Simulation summary

HSE06@PBE predicts that a nanosheet of rhombohedral ordered InTe0.5Se0.5 (R3m) (2 monolayers) has a calculated Eg^dir of 1.424 eV.
HSE06@PBE gives a (11-20) slab of rhombohedral Li2NbBiO6 (R-3) (5.2 Å thick layer) an ionisation energy of 7.98 eV.
optB88-vdW predicts that antimony on the sulfur site (next to 3 Re) in hexagonal SnReS4 (P-6m2) (1 out of 16) has an energy of substitution of 0.62 eV.
PBEsol predicts that a neutral Na-on-As antisite in NaFeAs (P4/nmm) (24-atom cell, from the pure elements) (remark: doubtful) has an energy of formation of 3.95 eV.